## AlScYN3 [Cm]
MACE-MPA-0 (machine-learned potential) results
v_t (polycrystal): 4.462 km/s
θ_D from elastic constants: 641.9 K

## V2NiMnO7 [C2]
PET-OMat-S (machine-learned potential) results
remark: not the ground state
v_t (polycrystal): 3.134 km/s
θ_D from elastic constants: 448.8 K

## Zn3Cd3S2Te2Se2 [Pm]
PET-OMAD-S (machine-learned potential) results
v_t (polycrystal): 1.898 km/s
θ_D from elastic constants: 214.7 K

## Al4Sc4GaYN10 [C2]
PET-MAD-S 1.6+D3(BJ) (machine-learned potential) results
v_t (polycrystal): 5.676 km/s
θ_D from elastic constants: 863.2 K

## WNiIrCo [Ama2]
MACE-MPA-0 (machine-learned potential) results
v_t (polycrystal): 2.888 km/s
θ_D from elastic constants: 409.9 K

## Ba4Te3Se [Im-3m]
GGA-PBEsol results
v_t (polycrystal): 1.767 km/s
θ_D from elastic constants: 179.9 K

## Al3Fe4Si [P4/mmm]
GGA-PBEsol results
v_t (polycrystal): 4.451 km/s
θ_D from elastic constants: 658.8 K

## Ni2Cu2AgCa [Imm2]
GGA-PBEsol results
v_t (polycrystal): 2.677 km/s
θ_D from elastic constants: 369.3 K

## In2ScN3 [Immm]
GGA-PBEsol results
v_t (polycrystal): 3.815 km/s
θ_D from elastic constants: 549.9 K

## Hg2Ag4SiGeS2Te6 [Cm]
PET-OMat-S (machine-learned potential) results
v_t (polycrystal): 1.375 km/s
θ_D from elastic constants: 146.1 K

## SnAu2BaSe2S2 [C2]
PET-OMat-S (machine-learned potential) results
v_t (polycrystal): 1.085 km/s
θ_D from elastic constants: 118.0 K

## CaTi2In2Ga2 [Imm2]
PET-OMat-S (machine-learned potential) results
v_t (polycrystal): 2.531 km/s
θ_D from elastic constants: 307.0 K

## Al5AsTeSe3 [Imm2]
GGA-PBEsol results
v_t (polycrystal): 2.497 km/s
θ_D from elastic constants: 305.6 K

## MoTi3Hf2Si4 [Pm]
PET-OMat-S (machine-learned potential) results
v_t (polycrystal): 3.749 km/s
θ_D from elastic constants: 489.7 K

## Zn2Cu4SiGeS8 [C2]
PET-OMAD-S (machine-learned potential) results
v_t (polycrystal): 2.846 km/s
θ_D from elastic constants: 362.9 K

## ZnMg5GeO8 [Immm]
rigid-ion Morse (force field) results
v_t (polycrystal): 4.522 km/s
θ_D from elastic constants: 692.5 K

## Cr2SbTe6 [P-31m]
GGA-PBEsol results
remark: not the ground state
v_t (polycrystal): 1.537 km/s
θ_D from elastic constants: 172.0 K

## V2Ni2O7 [C2/c]
r²SCAN results
remark: not the ground state
v_t (polycrystal): 3.024 km/s
θ_D from elastic constants: 429.4 K

## AuAg2Pt3Mg6Ba3 [Fmm2]
MACE-MPA-0 (machine-learned potential) results
v_t (polycrystal): 1.683 km/s
θ_D from elastic constants: 191.6 K

## InNi2TiZrSb [Fdd2]
PET-OMat-S (machine-learned potential) results
v_t (polycrystal): 2.971 km/s
θ_D from elastic constants: 372.2 K

## Tl2NaKCl8 [I-4]
PET-OMAD-S (machine-learned potential) results
v_t (polycrystal): 1.016 km/s
θ_D from elastic constants: 112.2 K

## TlCdZnAgS4 [I-4]
MACE-MPA-0 (machine-learned potential) results
v_t (polycrystal): 1.687 km/s
θ_D from elastic constants: 194.4 K

## Ni6Pd [R-3m]
r²SCAN results
v_t (polycrystal): 3.139 km/s
θ_D from elastic constants: 465.2 K

## Sn3Cd4GeAs8 [C2]
PET-MAD-S 1.6 (machine-learned potential) results
v_t (polycrystal): 2.070 km/s
θ_D from elastic constants: 228.1 K

## Mo2AsP2 [Cm]
PET-MAD-S 1.6 (machine-learned potential) results
v_t (polycrystal): 4.122 km/s
θ_D from elastic constants: 536.3 K

## Pt5Se2S2 [Pc]
PET-MAD-S 1.6 (machine-learned potential) results
v_t (polycrystal): 2.127 km/s
θ_D from elastic constants: 271.4 K

## HgCd3Se2S2 [Amm2]
PET-OMat-S (machine-learned potential) results
v_t (polycrystal): 1.686 km/s
θ_D from elastic constants: 185.4 K

## Ga4Mn5V [P4/mmm]
GGA-PBEsol results
v_t (polycrystal): 2.805 km/s
θ_D from elastic constants: 404.0 K

## SnTiCo2O6 [R3]
rigid-ion Morse (force field) results
v_t (polycrystal): 3.402 km/s
θ_D from elastic constants: 508.4 K

## Ir10NbZr [C2/m]
r²SCAN results
v_t (polycrystal): 3.143 km/s
θ_D from elastic constants: 422.4 K

## Ta3Nb2VN3 [Cm]
MACE-MPA-0 (machine-learned potential) results
v_t (polycrystal): 2.980 km/s
θ_D from elastic constants: 421.2 K

## Rh3LiNa2S6 [R-3]
r²SCAN results
v_t (polycrystal): 3.016 km/s
θ_D from elastic constants: 387.1 K